Computed values

amorphous SiO2 film surface with an areal OH density of 4.1/nm², reaction O-H* + ZrCl4 → O-ZrCl3* + HCl at a full inhibitor layer of (dimethylamino)trimethylsilane (bound by SiMe3(NMe2) + H* → SiC3H9* + C2H7N; 2.8 per nm²), in-plane cell area 1.45 nm², pressure of the gas 10 Pa by transition-state theory on rev-vdW-DF2//r²SCAN+rVV10 (remark: not checked against measurements; one patch of a glass that a learned potential made; the slab has a lower form; with estimated vibrations) => log10 of the net rate per site in s⁻¹, ignoring competing reactions (150 °C) -11.0, log10 of the net rate per site in s⁻¹, ignoring competing reactions (250 °C) -9.2, log10 of the net rate per site in s⁻¹, ignoring competing reactions (350 °C) -7.9